Ca2Ga3Ru (P63/mmc, hexagonal); r²SCAN; unit-cell parameter a 5.533 Å; cell parameter along the c axis 8.667 Å; theoretical density 5.643 g/cc; ⟨dNN⟩ 2.794 Å; minimum distance between any two atoms 2.644 Å
Ag2Au6Zn3(100) surface (C2/m, monoclinic), 13.9 Å thick layer; HSE; work function Φ 4.6 eV
LuOBr (R-3m), sheet, 1 layer; LDA; electron affinity 3.7 eV
HfMo4Ta5(110) surface (P4/mmm, tetragonal), 6.8 Å thick layer; r²SCAN; ⟨dNN⟩ 2.726 Å; extent of the slab's atomic coordinates along the surface normal 4.571 Å; minimum distance between any two atoms 2.624 Å
NiAs-type PdTe(11-20) surface, 12.5 Å thick layer; r²SCAN; γ_surf 0.5 J/m^2
InAl5P2As4 (P3m1), neutral In vacancy, 48-atom cell, from the pure elements; GGA-PBEsol; defect formation energy 2.5 eV
BaNiO5Yb2 (Immm, orthorhombic); r²SCAN (remark: 4f moments left out); net spin moment 0.2 μB per atom
rock-salt AgBr (Fm-3m), (001) surface, 14.2 Å film; GGA-PBEsol; ionization energy 5.2 eV; vs experimental value: AgBr (Fm-3m): ionisation energy 6 eV (photoemission threshold)
La3LuAl4O12 (Im-3m); HSE; electron effective mass m* 0.45 m0
AlFe2Mo (Fm-3m, cubic); LDA (remark: not the ground state); net spin moment 0.2 μB per atom
Fe3RuTi4 (P4/mmm, tetragonal); HSE; average DOS within approximately ±0.2 eV of the Fermi level 0.159 states/eV per atom
CdF6MgRb2 (P4/mmm, tetragonal), neutral vacancy on the Rb sublattice (VRb), periodic cell with 40 atoms; r²SCAN (remark: doubtful: the moment doesn't fit the electron count, so bands are partly filled on this k-mesh); net spin magnetic moment per cell 0.665 μ_B; highest spin magnetic moment among all atomic sites 0.051 μ_B
V2Sn (I4/mmm), (101) surface, 9.1 Å film; GGA-PBEsol; average DOS within approximately ±0.2 eV of the Fermi level 0.923 states/eV per atom; near-EF spin polarization 1.55 %; highest spin magnetic moment among all atomic sites 0.979 μ_B
MoTa6(10-10) surface (R-3, rhombohedral), 10.5 Å thick layer; EAM (force field); γ_surf 2.2 J/m^2
Ge7Sb (R3m, rhombohedral); GGA-PBEsol (remark: doubtful: the k-mesh, or the interpolation on it, may be too coarse); average DOS within approximately ±0.4 eV of the Fermi level 0.542 states/eV per atom
IrLiO6Pb2 (R3, rhombohedral), Bi incorporated on the Pb sublattice (BiPb) (site 2 of 2), 1 of 8 replaced; vdW-DF3-opt1 (remark: doubtful: it includes the strain energy of another functional's geometry); substitution energy E_sub -0.5 eV